Calculated properties

tetragonal Ga2GeTe (I-42d) by rev-vdW-DF2 => volumetric mass density 5.19 g/cm^3, energy above the lowest-energy combination of other phases -12 meV atom⁻¹, density of states at the Fermi energy 0.00 per eV per atom
monoclinic Na(O2)2(10-2) surface (P2/m) by r²SCAN => surface energy σ 0.30 J/m^2